Calculated properties

rhombohedral CrMn₂Te₆Ti [R3], neutral vacant tellurium site (site 2 of 2), 30-atom cell
functional: r2SCAN meta-GGA
mean outward shift of the defect site's first shell of neighbours: 0.236 Å
largest shift of a host atom: 0.355 Å

tetragonal InMgRh₂ [P4/mmm], neutral indium antisite on the rhodium site, 32-atom cell
functional: r2SCAN meta-GGA
mean outward shift of the defect site's first shell of neighbours: 0.131 Å
largest shift of a host atom: 0.131 Å

TiMn3 [P3m1], neutral Mn vacancy (site 4 of 5), 36-atom cell
functional: GGA-PBEsol
mean outward shift of the defect site's first shell of neighbours: -0.089 Å
largest shift of a host atom: 0.127 Å

rhombohedral ordered AlP₀.₅As₀.₅ [R3m], neutral arsenic antisite on the phosphorus site (site 4 of 4), 48-atom cell
functional: r2SCAN meta-GGA
mean outward shift of the defect site's first shell of neighbours: 0.060 Å
largest shift of a host atom: 0.066 Å